Calculated properties

zinc-blende Si0.5Ge0.5, Sn_Ge–F_i complex, chemically ordered alloy, defect charge +1; r2SCAN (remark: such values missed their lab check; one k-point can split like atoms by about 0.3 eV); Ge 2p ΔBE (initial state, defective minus perfect crystal, 2-atom average at 4.3 Å from the defect center): 0.27 eV